| Formula | Symmetry | Method | Result |
|---|---|---|---|
| Ca2Mn2C2N | C2/m, no. 12 | r2SCAN | mean Bader charge (Ca) 1.41 e; mean Bader charge (Mn) 0.95 e; mean Bader charge (C) -1.55 e; mean Bader charge (N) -1.62 e |
| AcGeIrO6 | P-31c, no. 163 | r2SCAN | mean Bader charge (Ac) 2.43 e; mean Bader charge (Ge) 2.50 e; mean Bader charge (Ir) 2.06 e; mean Bader charge (O) -1.17 e |
| C24H28EuLiN8S4 | C2, no. 5 | r2SCAN+rVV10 | mean Bader charge (Li) 0.92 e; mean Bader charge (Eu) 1.90 e; mean Bader charge (C) 0.31 e; mean Bader charge (N) -1.33 e; mean Bader charge (H) 0.05 e; mean Bader charge (S) -0.24 e |
| MgAu14Sn | Amm2, no. 38 | r2SCAN | mean Bader charge (Mg) 1.64 e; mean Bader charge (Au) -0.16 e; mean Bader charge (Sn) 0.60 e |
| Cd3ZnCl8 | R-3m, no. 166 | r2SCAN+rVV10 | mean Bader charge (Cd) 1.21 e; mean Bader charge (Zn) 1.23 e; mean Bader charge (Cl) -0.61 e |
| VNi5Rh6 | Immm | r2SCAN | mean Bader charge (V) 1.27 e; mean Bader charge (Ni) 0.14 e; mean Bader charge (Rh) -0.33 e |
| RbSbSeS | P-1 | r2SCAN+rVV10 | mean Bader charge (Rb) 0.81 e; mean Bader charge (Sb) 1.06 e; mean Bader charge (Se) -0.87 e; mean Bader charge (S) -1.00 e |
| C7H7NO6Sr | P-1, no. 2 | r2SCAN+rVV10 | mean Bader charge (Sr) 1.71 e; mean Bader charge (C) 0.64 e; mean Bader charge (O) -1.29 e; mean Bader charge (N) -1.32 e; mean Bader charge (H) 0.41 e |
| Li5ScSn6 | P2/m | r2SCAN | mean Bader charge (Li) 0.87 e; mean Bader charge (Sc) 1.40 e; mean Bader charge (Sn) -0.96 e |
| C22H12S2 | P2_1, no. 4 | r2SCAN+rVV10 | mean Bader charge (C) -0.06 e; mean Bader charge (H) 0.06 e; mean Bader charge (S) 0.26 e |
| C7H15NaO7Te | P2_1, no. 4 | r2SCAN+rVV10 | mean Bader charge (Na) 0.89 e; mean Bader charge (H) 0.36 e; mean Bader charge (C) 0.06 e; mean Bader charge (O) -1.25 e; mean Bader charge (Te) 2.02 e |
| Ba2As6O11 | P-1 | r2SCAN | mean Bader charge (Ba) 1.69 e; mean Bader charge (As) 1.74 e; mean Bader charge (O) -1.25 e |
| Ag3OF2 | C2/m, no. 12 | r2SCAN | mean Bader charge (Ag) 0.81 e; mean Bader charge (O) -0.95 e; mean Bader charge (F) -0.74 e |
| La2MgAl | Imm2, no. 44 | r2SCAN | mean Bader charge (La) 0.72 e; mean Bader charge (Mg) 0.33 e; mean Bader charge (Al) -1.76 e |
| Ba5Hf4S13 | I4/mmm | r2SCAN+rVV10 | mean Bader charge (Ba) 1.55 e; mean Bader charge (Hf) 2.25 e; mean Bader charge (S) -1.29 e |
| SrTaF7 | P2_1/m, no. 11 | r2SCAN | mean Bader charge (Sr) 1.78 e; mean Bader charge (Ta) 3.30 e; mean Bader charge (F) -0.73 e |